* a single Nb adatom on Pd(100): DFT-PBEsol (remark: the adatom is metastable, as it's lower once it enters or rearranges the surface) nearest-neighbor Pd distance at the lowest-energy site 2.36 Å, height above the topmost atom of the clean surface at the most stable adsorption site 1.02 Å, Bader charge at the most stable site 1.23 e, absolute Hirshfeld spin moment of the adatom at its most stable site 0.00 μ_B